Crystal & Symmetry & Method & Bulk modulus [GPa] \\
\hline
tetragonal Ca$_{2}$MnO$_{4}$ (calcium manganese oxide) & I4/mmm & r2SCAN & 160 \\
rhombohedral K$_{2}$Sn(SO$_{4}$)$_{2}$ & R$\bar{3}$m & r2SCAN & 48 \\
tetragonal CuAlSnS$_{4}$ (copper aluminum tin sulfide) & P4$_{1}$22 & r2SCAN+rVV10 & 91 \\
PrRh2Zn4 & P42/mnm & r2SCAN & 115 \\
MgPd2In3 & Cmcm & r2SCAN & 72 \\
trigonal intermetallic PtAg$_{5}$ & P$\bar{3}$m1 & r2SCAN & 126 \\
orthorhombic TiTa$_{3}$B$_{4}$ (titanium tantalum boride) & Pmm2 & r2SCAN & 280 \\
hexagonal AlS (aluminum sulfide) & P6$_{3}$/mmc & r2SCAN & 25 \\
monoclinic GaMoO$_{3}$ (gallium molybdenum oxide) & C2/c & r2SCAN+U & 151 \\
L-Mg$_{2}$NF & - & r2SCAN+rVV10 & 115 \\
Hf2CuN & P63/mmc & r2SCAN & 169 \\
Ti2MnCo5B2 & P4/mbm & r2SCAN & 211 \\